According to r²SCAN, YMg2Cu9 (P6_3/mmc, no. 194) has an atomic volume of 14 Å³/atom.

At the r2SCAN+rVV10 level, YScSb2 (P4/mmm, no. 123) shows an average QTAIM charge of Y of 1.70 e, an average QTAIM charge of Sc of 1.61 e and an average QTAIM charge of Sb of -1.66 e.